Computed values

According to PBEsol, IrRh2 (R-3m) has a bulk modulus of 325 GPa.
At the r2SCANh level, GeWO4 (P213) shows a formation energy of -1.9 eV per atom.
At the AMSET without the carriers' screening of phonons (r2SCAN's bands fitted to HSE06's, with spin-orbit coupling) level, MgSb2 (I4122) (temperature: 900, bands: hse06, carriers: electrons, doping: 19) shows a mobility of electrons at 900 K by AMSET of 65 cm²/(V s), a mobility of electrons at 900 K by AMSET along the second-best axis of 80 cm²/(V s), a share of polar phonons in the pure crystal's scattering of electrons at 900 K of 77 %, a rate at which polar phonons scatter electrons in the pure crystal at 900 K of 67.7 per ps, a mobility with 10¹⁹ electrons per cm³ at 900 K by AMSET of 57 cm²/(V s) and a conductivity with 10¹⁹ electrons per cm³ at 900 K by AMSET of 92 S/cm.
At the r2SCAN level, AlCs8O4 (I-42m) shows a formation energy of -1.4 eV per atom.